Calculated properties

## freestanding (001)-oriented nonpolar Pbcn HfO2 thin film with a thickness of 4 cation layers, indexed on a 4.9 × 5.7 × 5.2 Å cell, bare
HSE06 on r2SCAN+rVV10 geometries results
remark: not checked against measurements
surface energy per unit area (mean of both faces): 1.63 J/m2
energy difference E − Em (m: bulk monoclinic P21/c phase): 778.5 meV per cation
E(parent bulk) − E(monoclinic P21/c bulk): 65.5 meV per cation
size of the vacuum-level shift from one face to the other: 0.00 eV

## unsupported 8-cation-layer ZrO2 (-101) slab cleaved from the monoclinic P21/c phase, bare
r2SCAN+rVV10 results
remark: not checked against measurements
surface energy per unit area (mean of both faces): 1.65 J/m2
energy difference E − Em (m: bulk monoclinic P21/c phase): 456.6 meV per cation
size of the vacuum-level shift from one face to the other: 0.00 eV